{"compound": "Ca1 Ce1 Rb2 S4", "space_group": "P2/m", "method": "r²SCAN+rVV10", "m_h* (18° from a*) [m_0]": 0.90, "effective mass of holes in the b direction [m_0]": 1.4, "hole effective mass at 18° from the c axis [m_0]": 2.4}
{"compound": "H6 Si1 Sr1", "space_group": "R-3m", "method": "r²SCAN", "hole eff. mass (ab plane) [m_0]": 2.0, "m_h* along c [m_0]": 0.82}